DFT results

When rock-salt HfC (Fm-3m) is calculated with GGA-PBEsol, the unit-cell edge length a is 4.605 Å, the crystal density is 12.96 g/cm^3, the average nearest-neighbour interatomic distance is 2.303 Å and the average distance d_avg from Hf to the 6 nearest atoms is 2.303 Å. As measured, it has a = 4.63 Å (fcc, pyrolytic deposit) and a density of 12.67 g/cm³ (rock salt, theoretical density).
When cadmoselite (CdSe) (under 1.5 GPa pressure) is calculated with GGA-PBEsol, the unit-cell edge length a is 4.269 Å, the cell parameter along the c axis is 6.971 Å, the crystal density is 5.778 g/cm^3, the average nearest-neighbour interatomic distance is 2.613 Å, the shortest Cd–neighbor distance in the first coordination shell is 2.613 Å and the maximum distance from Cd to its first-shell neighbors is 2.617 Å. Experimentally, CdSe (P63mc) at ambient pressure has a = 6.05 Å. Experimentally, CdSe (hexagonal, P63mc) at ambient pressure has a density of 5.67 g/cm³.